First-principles data

With DFT-r2SCAN, we obtain for Fr2ScAgCl6 in Fm-3m an energy of formation of -2.07 eV/atom.

Calculations on Sr2Ba3CdPb2Te8 in C2/m with DFT-PBEsol yield a calculated band gap of 0.30 eV.